Computed values

V2TiO4 (space group Fd-3m), T = 300 K by r²SCAN+U -> phonon thermal conductivity 30 W m⁻¹ K⁻¹, isotopically pure κph 30 W m⁻¹ K⁻¹, lattice thermal conductivity at a grain size of 100 nm 15 W m⁻¹ K⁻¹, phonon thermal diffusivity Dph 11 mm²/s, isochoric heat capacity per unit volume 2.86 MJ/(m³ K), anharmonic phonon line width in % of frequency (heat-capacity-weighted average) 0.68
Mg3NiO4 (space group Cmmm), at 300 K by r²SCAN+U -> phonon thermal conductivity 33 W m⁻¹ K⁻¹, isotopically pure κph 35 W m⁻¹ K⁻¹, lattice thermal conductivity at a grain size of 100 nm 16 W m⁻¹ K⁻¹, phonon thermal diffusivity Dph 9.7 mm²/s, isochoric heat capacity per unit volume 3.37 MJ/(m³ K), anharmonic phonon line width in % of frequency (heat-capacity-weighted average) 0.90
Sr4CrMoO8 (space group C2/m), at 600 K by r²SCAN+U -> phonon thermal conductivity 2.9 W m⁻¹ K⁻¹, isotopically pure κph 2.9 W m⁻¹ K⁻¹, lattice thermal conductivity at a grain size of 100 nm 2.4 W m⁻¹ K⁻¹, phonon thermal diffusivity Dph 1.0 mm²/s, isochoric heat capacity per unit volume 2.86 MJ/(m³ K), anharmonic phonon line width in % of frequency (heat-capacity-weighted average) 5.4
PrTaO4 (space group P21/c), at 600 K by r2SCAN -> phonon thermal conductivity 1.9 W m⁻¹ K⁻¹, isotopically pure κph 1.9 W m⁻¹ K⁻¹, lattice thermal conductivity at a grain size of 100 nm 1.7 W m⁻¹ K⁻¹, phonon thermal diffusivity Dph 0.65 mm²/s, isochoric heat capacity per unit volume 2.86 MJ/(m³ K), anharmonic phonon line width in % of frequency (heat-capacity-weighted average) 6.4
TiZrCa2Si2O10 (space group P-1), T = 600 K by r2SCAN -> lattice thermal conductivity (κl) along [100] 2.2 W m⁻¹ K⁻¹, κL along b 2.3 W m⁻¹ K⁻¹, lattice thermal conductivity along [001] 2.1 W m⁻¹ K⁻¹
AuBiO3 (space group Pnma), T = 300 K by r²SCAN+rVV10 -> phonon thermal conductivity 6.3 W m⁻¹ K⁻¹, isotopically pure κph 6.3 W m⁻¹ K⁻¹, lattice thermal conductivity at a grain size of 100 nm 4.4 W m⁻¹ K⁻¹, phonon thermal diffusivity Dph 2.7 mm²/s, isochoric heat capacity per unit volume 2.33 MJ/(m³ K), anharmonic phonon line width in % of frequency (heat-capacity-weighted average) 2.2
AsP (space group R-3m), at 600 K by r²SCAN+rVV10 (remark: metallic, and in good metals electrons carry most of the heat; the lattice part leaves out scattering by electrons, so may be too high) -> phonon thermal conductivity 8.5 W m⁻¹ K⁻¹, isotopically pure κph 8.5 W m⁻¹ K⁻¹, lattice thermal conductivity at a grain size of 100 nm 6.4 W m⁻¹ K⁻¹, phonon thermal diffusivity Dph 4.3 mm²/s, isochoric heat capacity per unit volume 1.98 MJ/(m³ K), anharmonic phonon line width in % of frequency (heat-capacity-weighted average) 1.5
SrCaAs2 (space group P-62m), at 600 K by r²SCAN+rVV10 -> phonon thermal conductivity 2.1 W m⁻¹ K⁻¹, isotopically pure κph 2.1 W m⁻¹ K⁻¹, lattice thermal conductivity at a grain size of 100 nm 1.5 W m⁻¹ K⁻¹, phonon thermal diffusivity Dph 1.4 mm²/s, isochoric heat capacity per unit volume 1.45 MJ/(m³ K), anharmonic phonon line width in % of frequency (heat-capacity-weighted average) 3.5